| compound | system | functional | remark | result |
|---|---|---|---|---|
| monoclinic P21/c ZrO2 co-doped with Lu (3.12%) and Ta (3.12%) on the cation sublattice | 0 GPa, Zr30LuTaO64 quasirandom supercell, single configuration | DFT (r2SCAN) | - | orientationally averaged static dielectric constant, clamped cell 20.2; smallest principal component of the clamped static dielectric tensor 16.5; middle principal static relative permittivity at fixed strain 21.2; largest principal static ε_r at constant strain 22.9 |
| tetragonal (P42/nmc) Hf0.5Zr0.5O2 doped with 18.8 at.% Ge (cation basis) | 0 GPa, Hf13Zr13Ge6O64 quasirandom supercell, single configuration | DFT (r2SCAN) | the same calculation in r2SCAN+rVV10 missed its lab check; the tetragonal cell is distorted, and is tetragonal only on average | orientationally averaged static dielectric constant, clamped cell 27.7; smallest principal component of the clamped static dielectric tensor 17.1; middle principal static relative permittivity at fixed strain 28.5; largest principal static ε_r at constant strain 37.3 |
| (Y, Cl) co-doped anatase TiO2 (1 Y_Ti + 1 Cl_O in 8 f.u.) | most stable of the configurations tested, unstressed P1 structure, axes as in ideal anatase with a ≤ b, single-domain constant-strain values at 0 K | DFT (PBEsol) | the same calculation in r2SCAN+rVV10 missed its lab check; a very soft mode makes the permittivity uncertain along one axis; functionals disagree over twofold along one direction; functionals give different space groups; the cell is polar, so this may be a frozen ferroelectric's response | average static permittivity ⟨ε_s⟩ 61.2; static dielectric constant along a 42.8; b-axis static dielectric constant 111; static relative permittivity along the c axis 30.0 |
| anatase-type TiO2 | (001) film strained 50% of the way to the lattice of LaNiO3, space group I41/amd, the ideal anatase cell's axes a ≤ b, single domain at 0 K and fixed strain | r²SCAN+rVV10 with PBEsol's Born charges and ε∞ | this method missed its lab check | average static permittivity ⟨ε_s⟩ 51.6; out-of-plane static κ 27.6; static dielectric constant along a 63.6; b-axis static dielectric constant 63.6; static relative permittivity along the c axis 27.6 |
| rutile TiO2 with 2 Ti replaced by Al and 1 oxygen vacancy in a supercell of 8 formula units | single-domain (101) thin film coherent with IrO2, at 0 K and constant strain, energetically preferred among sampled configurations, P1 structure, axes of the rutile parent cell | r²SCAN+rVV10 with PBEsol's Born charges and ε∞ | this method missed its lab check; undoped rutile TiO2 comes out much too soft | average static permittivity ⟨ε_s⟩ 43.3; out-of-plane static κ 60.3; static dielectric constant along a 30.8; b-axis static dielectric constant 29.1; static relative permittivity along the c axis 70.0 |
| polar o-Hf0.5Zr0.5O2 co-doped on the cation sublattice with Mg (3.12%) and W (3.12%) | 0 GPa, Hf15Zr15MgWO64 quasirandom supercell, single configuration | r²SCAN+rVV10 | - | orientationally averaged static dielectric constant, clamped cell 23.6; static dielectric tensor component ε_11 at fixed strain, with 1 along the long axis a 20.6; static dielectric constant along b at fixed strain 25.2; static dielectric tensor component ε_33 at fixed strain, with 3 along the polar axis c 24.9 |
| polar orthorhombic (Pca21) HfO2 with Ni on 3.12% of the cation sites and compensating vacancies on 1.56% of the O sites | stress-free, one quasi-random Hf31NiO63 cell | hybrid DFT (HSE06) | - | orientationally averaged static dielectric constant, clamped cell 20.5; static dielectric tensor component ε_11 at fixed strain, with 1 along the long axis a 18.2; static dielectric constant along b at fixed strain 21.8; static dielectric tensor component ε_33 at fixed strain, with 3 along the polar axis c 21.4 |
| tetragonal (P42/nmc) HfO2 with Sc on 6.25% of the cation sites and Ta on 6.25% of the cation sites | stress-free, one quasi-random Hf28Sc2Ta2O64 cell | hybrid DFT (HSE06) | the same calculation in r2SCAN+rVV10 missed its lab check; the tetragonal cell is distorted, and is tetragonal only on average; the cell is held, and may deform if free; functionals disagree widely | orientationally averaged static dielectric constant, clamped cell 46.0; smallest principal component of the clamped static dielectric tensor 18.4; middle principal static relative permittivity at fixed strain 56.6; largest principal static ε_r at constant strain 63.0 |
| monoclinic (P21/c) Hf0.5Zr0.5O2 with Ba on 3.12% of the cation sites and compensating vacancies on 1.56% of the O sites | clamped to the polar phase's (001) plane at -3% biaxial strain, in its own lowest orientation, one quasi-random Zr16Hf15BaO63 cell | r²SCAN+rVV10 | not checked against measurements | orientationally averaged static dielectric constant, clamped cell 17.7; strain-clamped static relative permittivity normal to the film, longest cell axis out of plane and unique twofold axis in plane 15.9; direction-averaged optical permittivity 4.78; smallest principal component of the clamped static dielectric tensor 15.3; middle principal static relative permittivity at fixed strain 18.6; largest principal static ε_r at constant strain 19.3 |
| ZrO2 (monoclinic, P21/c) | polar-phase (111) in-plane lattice, ε_∥ = -1%, this phase in its lowest-energy epitaxial orientation | DFT (r2SCAN) | not checked against measurements; the monoclinic phase is strongly distorted | orientationally averaged static dielectric constant, clamped cell 24.0; clamped out-of-plane static permittivity, long axis ≈55° and twofold axis ≈55° from the film normal, normal within its acute angle 22.1; direction-averaged optical permittivity 4.85; smallest principal component of the clamped static dielectric tensor 16.9; middle principal static relative permittivity at fixed strain 23.6; largest principal static ε_r at constant strain 31.5 |
| polar Pca2₁ phase of HfO2 with 6.25 cat.% La and compensating vacancies on 1.56% of O sites | (111) film, ε_xx = ε_yy = 0%, single SQS cell (Hf30La2O63) | DFT (PBEsol) | not checked against measurements | orientationally averaged static dielectric constant, clamped cell 23.4; out-of-plane static relative permittivity of the film, strain-clamped 23.5; direction-averaged optical permittivity 5.11; static dielectric tensor component ε_11 at fixed strain, with 1 along the long axis a 20.9; static dielectric constant along b at fixed strain 25.1; static dielectric tensor component ε_33 at fixed strain, with 3 along the polar axis c 24.1 |
| tetragonal (P42/nmc) Hf0.5Zr0.5O2 with Si on 6.25% of the cation sites | clamped to the polar phase's (001) plane at -3% biaxial strain, in its own lowest orientation, one quasi-random Hf15Zr15Si2O64 cell | DFT (PBEsol) | the same calculation in r2SCAN+rVV10 missed its lab check; the tetragonal cell is distorted, and is tetragonal only on average | orientationally averaged static dielectric constant, clamped cell 26.7; static relative permittivity perpendicular to the film (constant strain, fourfold axis normal to the film) 20.3; smallest principal component of the clamped static dielectric tensor 20.1; middle principal static relative permittivity at fixed strain 28.4; largest principal static ε_r at constant strain 31.6 |
| polar Pca2₁ phase of Hf0.5Zr0.5O2 with 3.12 cat.% Ca and compensating vacancies on 1.56% of O sites | (111) film, ε_xx = ε_yy = -1%, single SQS cell (Zr16Hf15CaO63) | DFT (r2SCAN) | not checked against measurements | orientationally averaged static dielectric constant, clamped cell 23.1; out-of-plane static relative permittivity of the film, strain-clamped 24.2; direction-averaged optical permittivity 4.82; static dielectric tensor component ε_11 at fixed strain, with 1 along the long axis a 20.0; static dielectric constant along b at fixed strain 24.4; static dielectric tensor component ε_33 at fixed strain, with 3 along the polar axis c 25.0 |
| polar orthorhombic (Pca21) Hf0.5Zr0.5O2 with Ge on 6.25% of the cation sites | stress-free, one quasi-random Hf15Zr15Ge2O64 cell | DFT (PBEsol) | - | orientationally averaged static dielectric constant, clamped cell 25.5; static dielectric tensor component ε_11 at fixed strain, with 1 along the long axis a 20.7; static dielectric constant along b at fixed strain 28.4; static dielectric tensor component ε_33 at fixed strain, with 3 along the polar axis c 27.4 |
| rutile TiO2 with 2 Al for Ti and 1 O vacancy in 16 formula units | lowest arrangement found, (101) film strained 50% of the way to the lattice of SnO2, space group P1, the ideal rutile cell's axes, single domain at 0 K and fixed strain | r²SCAN+rVV10 with PBEsol's Born charges and ε∞ | this method missed its lab check; the rutile cell can't hold a distortion that may lower it; for one orientation of the dopants; the cell is polar, so this may be a frozen ferroelectric's response; undoped rutile TiO2 comes out much too soft | average static permittivity ⟨ε_s⟩ 105; out-of-plane static κ 139; static dielectric constant along a 80.3; b-axis static dielectric constant 86.1; static relative permittivity along the c axis 148 |
| polar orthorhombic (Pca21) ZrO2 with Ca on 3.12% of the cation sites and compensating vacancies on 1.56% of the O sites | (111) film at +3% biaxial strain, one quasi-random Zr31CaO63 cell | r²SCAN+rVV10 | not checked against measurements | orientationally averaged static dielectric constant, clamped cell 32.0; out-of-plane static relative permittivity of the film, strain-clamped 32.5; direction-averaged optical permittivity 4.96; static dielectric tensor component ε_11 at fixed strain, with 1 along the long axis a 22.6; static dielectric constant along b at fixed strain 33.0; static dielectric tensor component ε_33 at fixed strain, with 3 along the polar axis c 40.2 |